formula	space group	system	method	remark	result
reaction 1/2 [CoCl2]2(g) + H2(g) → Co(s) + 2 HCl(g)	-	-	r2SCAN+rVV10//rev-vdW-DF2	this method missed its lab check, putting depositions too far uphill	reaction energy from total electronic energies -0.20 eV; thermodynamic driving force as ΔG of reaction at 200 °C, each gas at 1 bar -0.38 eV; thermodynamic driving force as ΔG of reaction at 300 °C, each gas at 1 bar -0.43 eV; thermodynamic driving force as ΔG of reaction at 400 °C, each gas at 1 bar -0.46 eV
gas-phase reaction B(OtBu)3 + HF → BF(OtBu)2 + tBuOH	-	-	transition-state theory on r2SCAN-D4//PBE0-D3(BJ)	not checked against measurements; the barrier from the reactants' complex may be much higher	log10 of the pseudo-first-order rate coefficient (s⁻¹) at 200 °C under 100 Pa of the co-reactant -3.3; log10 of the pseudo-first-order rate coefficient (s⁻¹) at 300 °C under 100 Pa of the co-reactant -2.2; log10 of the pseudo-first-order rate coefficient (s⁻¹) at 400 °C under 100 Pa of the co-reactant -1.5
a-InGaZnO4 cooled at a rate of 3 × 10¹² K/s	-	H atom (neighbours Zn at 1.69 Å (which has 4 O), Ga at 2.10 Å (4 O); nearest O at 2.20 and 2.25 Å) with the most spin in its sphere at interstitial H (charge 0; as H on metal; nearest metals Zn at 1.7 Å, Ga at 2.1 Å, Zn at 2.8 Å, Ga at 3.2 Å and In at 3.4 Å)	LAK on r2SCAN geometries	a learned potential made the glass; this form is never the stable one in HSE06	¹H isotropic hyperfine coupling constant 876 MHz; A_min(¹H) (hyperfine principal value of smallest magnitude) 874 MHz; second-strongest principal hyperfine coupling to the hydrogen-1 nucleus 876 MHz; largest-magnitude principal value of the ¹H hyperfine tensor 879 MHz
α-quartz SiO2	P3221	Al on Si's site next to a vacancy of O, charge 0, spin 1/2, about C1 symmetry, nucleus: O with 2 Si at 1.60 to 1.62 Å, 1.6 Å from the atom with the most spin, the lower in isotropic coupling's size of 2 such	PBEsol on HSE06 geometries	this charge is never the stable one	isotropic hyperfine parameter a for ¹⁷O -34.7 MHz; axial component of the ¹⁷O hyperfine tensor, (A∥ − A_iso)/2 -12.0 MHz; e²qQ/h for ¹⁷O -5.08 MHz; Voronoi spin population of the atom 0.074 electrons
Mo(110) with one threefold-site O atom per two top-layer Mo atoms (2×1 periodicity)	-	C atom (bonded to 3 F and C; one of 2 alike) of intact adsorbed hexafluoroacetylacetone (enol), coverage 0.89 per nm²	r2SCAN on r2SCAN+rVV10 geometries	at best metastable, as a reacted form is lower	Bader effective charge of carbon in the ground state 1.80 e; Bader atomic charge q(C) in the core-hole final state, hole charge counted 0.81 e; extra electrons in the adsorbate's Bader volumes with the core hole relative to the ground state (overestimate of charge transfer) 0.51
monoclinic P21/c HfO2 doped with 6.25% Ti on the cation sites	-	clamped to the polar phase's (111) plane at -3% biaxial strain, in its own lowest orientation, one quasi-random Hf30Ti2O64 cell	r2SCAN+rVV10	the monoclinic phase is strongly distorted	mean net Bader charge of Ti 2.36 e; mean net Bader charge of Hf 2.72 e; mean net Bader charge of O -1.35 e
polar orthorhombic (Pca21) ZrO2 with La on 6.25% of the cation sites and Ta on 6.25% of the cation sites	-	stress-free, one quasi-random Zr28La2Ta2O64 cell, uniform polarization reversal with the polar and spacer layers swapping roles	PBEsol	the same calculation in r2SCAN+rVV10 missed its lab check; real films switch at far lower fields	intrinsic coercive field from the maximum slope of the switching path, forward 8.0 MV/cm; homogeneous-switching coercive field from the path's steepest slope, backward 9.0 MV/cm
antipolar o-ZrO2 (100) film (Pbca, freestanding, 6 cation layers thick)	-	indexed on a 10.1 × 5.3 × 5.1 Å cell, with 1 HCl taken up on each face per 27 Å² cell	one-shot HSE06 on r2SCAN+rVV10 orbitals and geometries	not checked against measurements; sensitive to the arrangement of H; the k-mesh can miss a band edge	E_vac − E_CBM(bulk) averaged over both faces 3.58 eV
gas-phase dissociation FeCpH⁺ (rearranged) → FeCp⁺ + H	-	-	ωB97M-V//ωB97X-D3(BJ)	not checked against measurements	dissociation energy at 0 K 2.13 eV
amorphous Ta2O5 with 4.7 OH per 100 Å² of surface	-	reaction O-[C3H9Si]* + Ru(EtCp)2 → O-Ru(EtCp)* + [C3H9Si]EtCp (Ru(EtCp)2 = bis(ethylcyclopentadienyl)ruthenium) at a full inhibitor layer of (dimethylamino)trimethylsilane (bound by SiMe3(NMe2) + H* → SiC3H9* + C2H7N; 3.9 per nm²), 1.27 nm² cell	r2SCAN+rVV10	not checked against measurements; from a constrained structure, not a true saddle; one patch of a glass that a learned potential made; the slab has a lower form	transition-state energy relative to the separated reactants 5.70 eV
fluorine incorporated in place of oxygen in an amorphous oxide of In, Ga and Zn in the atomic ratio 2:1:1	-	at an O site originally bonded to Ga at 1.86 Å, Ga at 1.90 Å, In at 2.05 Å	r²SCAN	a learned potential made the glass; not checked against measurements; one site in one model	reaction energy ΔE for V_O (charge 0) + ½F2 → filled site (charge +1) with EF at the conduction band minimum (negative if favourable) -4.74 eV; reaction energy ΔE for V_O (charge +2) + ½F2 → filled site (charge +1) with EF at the conduction band minimum (negative if favourable) -4.20 eV
gallium(III) antimonide-I	-	interstitial Si atom	DD-RSH-CAM	an unsure finite-size correction; a lower state may be missing; spin-orbit coupling matters here, and is left out; a charge may not be stable; this method missed its lab check	acceptor ionization energy (0/1−) 0.96 eV; (0/1−) acceptor level below the conduction band 0.05 eV
amorphous oxide of In and Ga in the atomic ratio 1:5	-	Ga atom (bonded to 5 O; 3.92 Å from the defect) at interstitial H (charge -1; as H on metal; nearest metals Ga at 1.6 Å, Ga at 2.0 Å, Ga at 2.4 Å, In at 3.1 Å and Ga at 3.2 Å)	LAK on r2SCAN geometries	such values missed their lab check; a learned potential made the glass; usually not the lowest form at this charge	⁷¹Ga NMR quadrupolar coupling parameter C_Q -24.0 MHz
clean Si(100)-p(2×2) with buckled dimers	-	C atom (bonded to 3 H and C) of intact adsorbed EtCOOH, coverage 0.85 per nm²	r2SCAN+rVV10	-	shortest C-H bond distance 1.09 Å; distance from C to its farthest bonded H neighbor 1.10 Å; length of the C–C bond 1.52 Å; height h above the top non-H atom of the adsorbate-free slab 2.7 Å
gas-phase reaction Nb(NEtMe)5 + NH3 → Nb(NH2)(NEtMe)4 + HNEtMe	-	-	ωB97M(2)//PBE0-D3(BJ)	not checked against measurements	enthalpy of reaction at 298 K 4.2 kJ mol⁻¹
gaseous GeN	-	name: germanium mononitride	r2SCAN-D4//ωB97X-D3(BJ)	not checked against measurements	IP_ad 9.41 eV; VEA 2.70 eV; AEA 2.74 eV; E(neutral) − E(anion) at the anion's equilibrium geometry 2.67 eV
wurtzite-structure ZnO alloyed with Mg at 25% cation-site occupancy, Mg atoms filling entire columns along c	-	stress-free, Zn36Mg12O48 cell	r2SCAN+rVV10	not checked against measurements	piezoelectric coupling coefficient kt^2 11.2 %
initially clean rutile SnO2(110) with 0.8 O atoms per nm² each replaced by 2 Cl atoms	-	reaction O(surface) + 2 HCl(g) → 2 Cl(surface) + H2O(g), 1.29 nm² cell	r2SCAN+rVV10	not checked against measurements; sensitive to the slab's thickness	average reaction energy from zero to this coverage -2.33 eV
interstitial Li in amorphous ZnSnO3	-	charge +1, mean over cells	r2SCAN+rVV10 on r2SCAN geometries	not checked against measurements; a learned potential made the glass	migration barrier over 10 Å from the lowest-energy site 1.55 eV
gas-phase dissociation GaMe2(tBu)⁺ → GaMe(tBu) + CH3⁺	-	-	ωB97M-V//ωB97X-D3(BJ)	not checked against measurements	dissociation energy at 0 K 5.43 eV
hafnon (hafnium orthosilicate)	-	vacancy–vacancy defect pair (V_O–V_O), charge -3, spin 1/2, about C1 symmetry, nucleus: O with 1 Si at 1.62 Å and 2 Hf at 2.09 to 2.26 Å, 2.26 Å from the atom with the most spin	PBEsol on HSE06 geometries	-	isotropic hyperfine parameter a for ¹⁷O -6.74 MHz; axial component of the ¹⁷O hyperfine tensor, (A∥ − A_iso)/2 -4.18 MHz; e²qQ/h for ¹⁷O -2.86 MHz; Voronoi spin population of the atom 0.045 electrons
zinc-blende indium(III) phosphide	-	Zr substituting for In, charge +1	PBEsol	-	isotropic on-site force constant of Zr 12.7 eV/Å²
a-In–Ga–Zn–O with cation ratio In:Ga:Zn = 5:1:6	-	In atom (bonded to 6 O; 2.82 Å from the defect) at interstitial H (charge -1; as a hydroxyl; nearest metals Zn at 2.3 Å, Zn at 2.4 Å, Zn at 2.8 Å, Zn at 2.8 Å and In at 2.8 Å)	r²SCAN	such values missed their lab check, which had only other elements; a learned potential made the glass; it may ionize in a larger cell; metals trap two of the electrons, and in HSE06 such forms are almost never as stable as charge +1; includes a lasting rearrangement of the glass	QCC C_Q for In-115 178 MHz; asymmetry parameter of the nuclear quadrupole interaction 0.74
O-deficient site (V_O) with 2 H added, close to the a-Al2O3/a-InGaZn4O7 interface	-	1.0 Å into the amorphous InGaZn4O7 from interface 1	HSE06	one site in one model	net magnetic moment (spin only) in charge state +2 0.00 Bohr magnetons